binary-encounter-Bethe (BEB) theory on Hartree-Fock orbitals with an ωB97M-V threshold predicts that gaseous AuCl(PMe3) (name: chloro(trimethylphosphine)gold) (remark: not checked against measurements; Hartree-Fock's electronic state may differ from DFT's) has a total ionisation cross section σ_ion for 10 eV electrons of 0.330 Å², a total ionisation cross section σ_ion for 12 eV electrons of 1.41 Å², a total ionisation cross section σ_ion for 15 eV electrons of 3.49 Å², a total ionisation cross section σ_ion for 20 eV electrons of 7.95 Å², a total ionisation cross section σ_ion for 30 eV electrons of 14.5 Å² and a total ionisation cross section σ_ion for 50 eV electrons of 19.9 Å².

binary-encounter-Bethe (BEB) theory on Hartree-Fock orbitals with an ωB97M-V threshold predicts that gaseous BeS (name: beryllium monosulfide) (remark: not checked against measurements) has a total ionisation cross section σ_ion for 10 eV electrons of 0.419 Å², a total ionisation cross section σ_ion for 12 eV electrons of 1.47 Å², a total ionisation cross section σ_ion for 15 eV electrons of 3.03 Å², a total ionisation cross section σ_ion for 20 eV electrons of 4.80 Å², a total ionisation cross section σ_ion for 30 eV electrons of 6.55 Å² and a total ionisation cross section σ_ion for 50 eV electrons of 7.32 Å².

binary-encounter-Bethe (BEB) theory on Hartree-Fock orbitals with an ωB97M-V threshold predicts that gaseous Se2 (name: diselenium) (remark: not checked against measurements) has a total ionisation cross section σ_ion for 10 eV electrons of 0.270 Å², a total ionisation cross section σ_ion for 12 eV electrons of 1.18 Å², a total ionisation cross section σ_ion for 15 eV electrons of 2.78 Å², a total ionisation cross section σ_ion for 20 eV electrons of 4.94 Å², a total ionisation cross section σ_ion for 30 eV electrons of 7.30 Å² and a total ionisation cross section σ_ion for 50 eV electrons of 8.60 Å².

binary-encounter-Bethe (BEB) theory on Hartree-Fock orbitals with an ωB97M-V threshold predicts that gaseous MoO2Br (name: bromodioxomolybdenum) (remark: not checked against measurements; Hartree-Fock's electronic state may differ from DFT's) has a total ionisation cross section σ_ion for 10 eV electrons of 0.0254 Å², a total ionisation cross section σ_ion for 12 eV electrons of 0.167 Å², a total ionisation cross section σ_ion for 15 eV electrons of 1.18 Å², a total ionisation cross section σ_ion for 20 eV electrons of 3.34 Å², a total ionisation cross section σ_ion for 30 eV electrons of 6.45 Å² and a total ionisation cross section σ_ion for 50 eV electrons of 9.07 Å².

binary-encounter-Bethe (BEB) theory on Hartree-Fock orbitals with an ωB97M-V threshold predicts that gaseous SnH(OMe)2 (name: hydridodimethoxotin) (remark: not checked against measurements) has a total ionisation cross section σ_ion for 10 eV electrons of 0.197 Å², a total ionisation cross section σ_ion for 12 eV electrons of 0.484 Å², a total ionisation cross section σ_ion for 15 eV electrons of 1.59 Å², a total ionisation cross section σ_ion for 20 eV electrons of 4.07 Å², a total ionisation cross section σ_ion for 30 eV electrons of 8.07 Å² and a total ionisation cross section σ_ion for 50 eV electrons of 11.5 Å².

binary-encounter-Bethe (BEB) theory on Hartree-Fock orbitals with an ωB97M-V threshold predicts that gaseous Te(SH)2 (name: bis(sulfanyl)tellurium) (remark: not checked against measurements) has a total ionisation cross section σ_ion for 10 eV electrons of 0.345 Å², a total ionisation cross section σ_ion for 12 eV electrons of 1.49 Å², a total ionisation cross section σ_ion for 15 eV electrons of 3.63 Å², a total ionisation cross section σ_ion for 20 eV electrons of 6.92 Å², a total ionisation cross section σ_ion for 30 eV electrons of 10.7 Å² and a total ionisation cross section σ_ion for 50 eV electrons of 13.0 Å².

binary-encounter-Bethe (BEB) theory on Hartree-Fock orbitals with an ωB97M-V threshold predicts that gaseous AlMe2(StBu) (name: (tert-butanethiolato)dimethylaluminium) (remark: not checked against measurements) has a total ionisation cross section σ_ion for 10 eV electrons of 0.290 Å², a total ionisation cross section σ_ion for 12 eV electrons of 1.18 Å², a total ionisation cross section σ_ion for 15 eV electrons of 3.34 Å², a total ionisation cross section σ_ion for 20 eV electrons of 8.79 Å², a total ionisation cross section σ_ion for 30 eV electrons of 16.3 Å² and a total ionisation cross section σ_ion for 50 eV electrons of 22.2 Å².

binary-encounter-Bethe (BEB) theory on Hartree-Fock orbitals with an ωB97M-V threshold gives gaseous Zn(OSiH3) (name: (siloxo)zinc) (remark: not checked against measurements) a total ionisation cross section σ_ion for 10 eV electrons of 0.121 Å², a total ionisation cross section σ_ion for 12 eV electrons of 0.431 Å², a total ionisation cross section σ_ion for 15 eV electrons of 1.38 Å², a total ionisation cross section σ_ion for 20 eV electrons of 3.18 Å², a total ionisation cross section σ_ion for 30 eV electrons of 5.70 Å² and a total ionisation cross section σ_ion for 50 eV electrons of 7.73 Å².

binary-encounter-Bethe (BEB) theory on Hartree-Fock orbitals with an ωB97M-V threshold predicts that gaseous BCl(NMe2)2 (name: chlorobis(dimethylamino)borane) (remark: not checked against measurements) has a total ionisation cross section σ_ion for 10 eV electrons of 0.318 Å², a total ionisation cross section σ_ion for 12 eV electrons of 0.836 Å², a total ionisation cross section σ_ion for 15 eV electrons of 2.33 Å², a total ionisation cross section σ_ion for 20 eV electrons of 6.49 Å², a total ionisation cross section σ_ion for 30 eV electrons of 12.9 Å² and a total ionisation cross section σ_ion for 50 eV electrons of 18.6 Å².

binary-encounter-Bethe (BEB) theory on Hartree-Fock orbitals with an ωB97M-V threshold predicts that gaseous NiI(NH2) (name: amidoiodonickel) (remark: not checked against measurements; Hartree-Fock's electronic state may differ from DFT's) has a total ionisation cross section σ_ion for 10 eV electrons of 0.372 Å², a total ionisation cross section σ_ion for 12 eV electrons of 1.50 Å², a total ionisation cross section σ_ion for 15 eV electrons of 3.39 Å², a total ionisation cross section σ_ion for 20 eV electrons of 5.84 Å², a total ionisation cross section σ_ion for 30 eV electrons of 8.76 Å² and a total ionisation cross section σ_ion for 50 eV electrons of 10.7 Å².

binary-encounter-Bethe (BEB) theory on Hartree-Fock orbitals with an ωB97M-V threshold gives gaseous AlFI (name: fluoroiodoaluminium) (remark: not checked against measurements) a total ionisation cross section σ_ion for 10 eV electrons of 0.233 Å², a total ionisation cross section σ_ion for 12 eV electrons of 1.01 Å², a total ionisation cross section σ_ion for 15 eV electrons of 2.56 Å², a total ionisation cross section σ_ion for 20 eV electrons of 4.69 Å², a total ionisation cross section σ_ion for 30 eV electrons of 7.22 Å² and a total ionisation cross section σ_ion for 50 eV electrons of 8.74 Å².

binary-encounter-Bethe (BEB) theory on Hartree-Fock orbitals with an ωB97M-V threshold predicts that gaseous YH2(NH2) (name: amidodihydridoyttrium) (remark: not checked against measurements; Hartree-Fock's electronic state may differ from DFT's) has a total ionisation cross section σ_ion for 10 eV electrons of 0.210 Å², a total ionisation cross section σ_ion for 12 eV electrons of 1.16 Å², a total ionisation cross section σ_ion for 15 eV electrons of 2.66 Å², a total ionisation cross section σ_ion for 20 eV electrons of 4.70 Å², a total ionisation cross section σ_ion for 30 eV electrons of 6.91 Å² and a total ionisation cross section σ_ion for 50 eV electrons of 8.36 Å².